Task: estimate the r²SCAN result for SrZnZr₂N₄ (Cmcm).
Answer: me* along a 0.32 m0, me* along b 0.77 m0 and electron effective mass along c 1.4 m0

Task: estimate the r²SCAN result for SrMg3SnN4 (I41/a).
Answer: in-plane electron effective mass m*ab 0.23 m0 and electron effective mass along c 0.25 m0

Task: estimate the r²SCAN result for NaAgTc₂O₈ (P3̄m1).
Answer: in-plane electron effective mass m*ab 4.9 m0 and electron effective mass along c 9.4 m0

Q: What does r2SCAN+rVV10 give for RbAgNpBr6 (P-31c)?
A: The in-plane electron effective mass m*ab is 25 m0 and the electron effective mass along c is 13 m0.

Q: What does r2SCAN+rVV10 give for defect chalcopyrite CdAl₂Se₄ (I4̄)?
A: The in-plane electron effective mass m*ab is 0.19 m0 and the electron effective mass along c is 0.33 m0.

Q: What does r2SCAN+rVV10 give for NaInZrBr₆ (P3̄1c)?
A: The in-plane electron effective mass m*ab is 1.4 m0 and the electron effective mass along c is 1.1 m0.

Task: estimate the r2SCAN+rVV10 result for BaSr2MnSe4 (Cmcm).
Answer: me* along a 0.47 m0, me* along b 0.78 m0 and electron effective mass along c 1.1 m0

Q: What does r²SCAN give for K₂BaTa₂O₇ (I4/mmm)?
A: The in-plane electron effective mass m*ab is 0.32 m0.